DFT results

Compound, Symmetry, System, Method, Remark, Result, experiment
Zn3Hg2Se4Te, "R3m, rhombohedral", "(010) surface plane, 6.3 Å thick layer", rev-vdW-DF2, doubtful: it includes the strain energy of another functional's geometry, surface energy σ 0.35 J/m2, -
baddeleyite-type TiO2, "P21/c, monoclinic", "Mg at the Ti position, site fraction 1/8", DD-RSH-CAM, -, calculated largest gap near EF 1.500 eV; calculated highest occupied to lowest unoccupied eigenvalue gap 1.150 eV; total spin moment per cell 2 μ_B; largest atomic spin magnetic moment 0.837 μ_B, "undoped TiO2 (anatase, I41/amd): band gap = 3.2 eV"